Simulation summary

Task: estimate the HSE06 result for gold substituting for gallium in monoclinic Ga2O3 (charge -1, spin 1/2, on the Ga site with 6 O at a mean 2.00 Å, about C1 symmetry, nucleus: Ga with 4 O at 1.80 to 1.86 Å, 3.37 Å from the atom with the most spin) (remark: the isotropic part lacks core polarization).
Answer: smallest-magnitude principal value of the ⁶⁹Ga hyperfine tensor 11.6 MHz, ⁶⁹Ga principal hyperfine coupling constant (second largest in magnitude) 12.2 MHz and largest-magnitude principal value of the ⁶⁹Ga hyperfine tensor 18.2 MHz

Q: What does HSE06 give for F on N's site next to F on N's site in wurtzite GaN [P63mc] (charge +1, spin 1/2, about C1 symmetry, nucleus: Ga with 4 N at 1.94 to 1.95 Å, 3.2 Å from the atom with the most spin) (remark: this charge is never the stable one; the isotropic part lacks core polarization)?
A: The smallest-magnitude principal value of the ⁶⁹Ga hyperfine tensor is 57.9 MHz, the ⁶⁹Ga principal hyperfine coupling constant (second largest in magnitude) is 58.1 MHz and the largest-magnitude principal value of the ⁶⁹Ga hyperfine tensor is 71.4 MHz.